We ran N12 on a thin (001)-oriented layer of Cr<sub>2</sub>Rh<sub>5</sub> (about 10 Å thick ({11-23} on the underlying hexagonal axes), with Ni for the outermost Rh) and found that its magnetization M is 0.2 μB per atom.

When the (001) surface of MoInO4 (space group P21/c) (7.3 Å film) is calculated with DFT (PBEsol), the magnetization M is 0.0 μB per atom.

When Ti<sub>3</sub>Co<sub>3</sub>NiPtAl<sub>2</sub> (space group No. 8) is calculated with DFT (PBEsol), the magnetization M is 0.1 μB per atom.

We ran r2SCAN meta-GGA on GdAgSi (space group No. 189) and found that its magnetization M is 2.4 μB per atom.

When a (100)-oriented surface of LaNi<sub>9</sub>In<sub>2</sub> (space group No. 127) (8.2 Å film) is calculated with r2SCAN+rVV10, the magnetization M is 0.3 μB per atom.

When U<sub>2</sub>Pt<sub>2</sub>In (space group No. 136) is calculated with DFT-LDA, the magnetization M is 0.5 μB per atom.

When a (11-20)-oriented surface of NaCrSe<sub>2</sub> (space group No. 160) (7.4 Å film) is calculated with rMS-RPBEl, the magnetization M is 0.8 μB per atom.

We ran rev-vdW-DF2 on MnNiZn<sub>6</sub> (space group No. 123) and found that its magnetization M is 0.3 μB per atom.

When BaEu3H4Cl4 (space group I4mm) is calculated with HSE06 hybrid DFT, the magnetization M is 1.8 μB per atom.

We ran DFT (PBEsol) on a (100)-oriented surface of WRhNi<sub>6</sub> (space group No. 139) (7.3 Å film) and found that its magnetization M is 0.0 μB per atom.

We ran r2SCAN meta-GGA on the (111) surface of Co8N (space group Fm-3m) (4.1 Å film) and found that its magnetization M is 1.7 μB per atom.

We ran EV93 on CoNiCu<sub>6</sub>Al<sub>4</sub> (space group No. 12) and found that its magnetization M is 0.2 μB per atom.

We ran HSEsol on a (110)-oriented surface of Fe<sub>6</sub>CoPt<sub>2</sub>Ni (space group No. 99) (3.8 Å film) and found that its magnetization M is 2.3 μB per atom.

We ran HSE06 hybrid DFT on a (001) film of NiAu (about 14 Å thick, with Pd for the outermost Au) and found that its magnetization M is 0.5 μB per atom.

When a (100)-oriented surface of TiCo<sub>2</sub>Al<sub>2</sub> (space group No. 107) (11.2 Å film) is calculated with r2SCAN+rVV10, the magnetization M is 0.5 μB per atom.

We ran HISS on a (10-10)-oriented surface of La<sub>3</sub>FeAl<sub>3</sub>Si<sub>2</sub> (space group No. 189) (6.1 Å film) and found that its magnetization M is 0.3 μB per atom.

When the (100) surface of NiSeO3 (space group Pnma) (11.7 Å film) is calculated with HSE06 hybrid DFT (remark: not the ground state), the magnetization M is 0.4 μB per atom.

We ran DFT (PBEsol) on a thin (001)-oriented layer of Y<sub>4</sub>Ga<sub>2</sub>N (about 15 Å thick (on the ordered crystal's own axes), with Dy for the outermost Y) and found that its magnetization M is 0.7 μB per atom.

We ran HSE06 hybrid DFT on a (110)-oriented surface of Co<sub>4</sub>Pt (space group No. 87) (4.0 Å film) and found that its magnetization M is 1.7 μB per atom.

We ran TM on an ultrathin sheet of VTe<sub>4</sub> (space group No. 125) (2 layers) and found that its magnetization M is 0.2 μB per atom.

We ran DFT (PBEsol) on a (001)-oriented surface of MnIr<sub>2</sub>Ni<sub>6</sub> (space group No. 2) (5.4 Å film) (remark: not the ground state) and found that its magnetization M is 0.5 μB per atom.

When a (110)-oriented surface of Zr<sub>5</sub>Fe<sub>4</sub>Co (space group No. 123) (8.8 Å film) is calculated with r2SCAN+rVV10, the magnetization M is 0.5 μB per atom.

We ran LAK on Mn<sub>2</sub>CoIrNi<sub>5</sub> (space group No. 8) and found that its magnetization M is 1.5 μB per atom.

When a (10-10)-oriented surface of Ni<sub>7</sub>Cu<sub>2</sub> (space group No. 189) (11.7 Å film) is calculated with BEEF-vdW, the magnetization M is 0.4 μB per atom.